{"compound": "amorphous InGaZnO4 (a-InGaZnO4)", "system": "O atom (bonded to 2 In, 1 Ga and 1 Zn; 3.13 Å from the defect) at interstitial H (charge -1; as a hydroxyl; nearest metals Ga at 2.3 Å, Ga at 2.4 Å, Zn at 2.4 Å, In at 2.6 Å and Zn at 2.7 Å)", "method": "r²SCAN", "remark": "such values missed their lab check; a learned potential made the glass; it may ionize in a larger cell; metals trap two of the electrons, and in HSE06 such forms are almost never as stable as charge +1; includes a lasting rearrangement of the glass", "oxygen-17 quadrupolar coupling C_Q [MHz]": -2.86, "asymmetry parameter of the nuclear quadrupole interaction": 0.86}